As measured, Ni2O4Si (Pnma) has a formation enthalpy of -329.4 kcal/mol, or -2.041 eV/atom (298 K, from 800-1100 C equilibria, heat capacity assumed equal to Fe2SiO4, CO/CO2 equilibrium). r²SCAN+U gives Ni2O4Si (space group Imma, orthorhombic) an E_f of -2.05 eV/atom. r²SCAN predicts that Ge3N5Ti (space group P3m1, trigonal) has a theoretical minimum vertical gap between the valence and conduction bands of 1.23 eV. r²SCAN+rVV10 predicts that K3SbSeTe3 (space group R3m, rhombohedral) has a theoretical minimum vertical gap between the valence and conduction bands of 0.70 eV. r²SCAN gives Cr3CP (space group Cmcm) a B0 of 136 GPa. r²SCAN+rVV10 gives Bi15Ca38Mn7N15 (space group P4/mmm, tetragonal) a ρ of 5.33 g/cm3, a decomposition energy (negative if stable) of 19 meV atom⁻¹ and a cohesive energy (E_coh) of 4.03 eV/atom. r²SCAN gives In2O6Ru (space group I-42m, tetragonal) an average volume per atom of 12.8 A^3/atom. GGA-PBEsol gives a (110)-oriented surface of Cr23C6-type Al3B6Co20 a surface energy per unit area of 2.93 J/m². r²SCAN+rVV10 predicts that Na2S4O6·2H2O (space group C2, monoclinic) has a magnetic moment per atom of 0.00 Bohr magnetons per atom.